Compound & Space group & Functional & Result \\
\hline
C$_{13}$H$_{17}$ClN$_2$O & No. 2 & r2SCAN+rVV10 & shear elastic modulus 6.8 GPa; Young's modulus E 17.4 GPa; Poisson's ratio ν 0.28; calculated density 1.39 g/cm^3; K 12.7 GPa; A$_U$ 2.0 \\
Cs2NaCrF6 & R-3m & r2SCAN+U & net spin moment 0.30 μ_B/atom \\
Os$_2$CaP$_2$ & No. 139 & DFT-r2SCAN & n(Os 5d) per atom summed over filled states 7.2; occupied Os 5d band center relative to the Fermi level -3.32 eV; n(P 3p) per atom summed over filled states 3.5; occupied P 3p band center relative to the Fermi level -5.65 eV \\
Y$_6$SeS$_5$ & No. 12 & DFT-r2SCAN & intensity reflection coefficient at 450 nm 39 %; intensity reflection coefficient at 550 nm 71 %; intensity reflection coefficient at 633 nm 80 %; intensity reflection coefficient at 650 nm 81 % \\
FeNbB$_4$ & No. 191 & DFT-r2SCAN & average Nb Bader charge 1.46 e; average Fe Bader charge 0.77 e; average B Bader charge -0.56 e \\
YZrIr & P-62m & DFT-r2SCAN & λ at the reflectance dip 520 nm; dip reflectivity R$_{dip}$ 40 % \\
CaC2-type lutetium dicarbide & - & DFT-r2SCAN & mean Bader atomic volume of lutetium 12.6 Å³; mean Bader atomic volume of carbon 12.7 Å³ \\
CoNi$_2$Te$_3$ & No. 11 & r2SCAN+rVV10 & D(E$_F$) 0.50 per eV per atom \\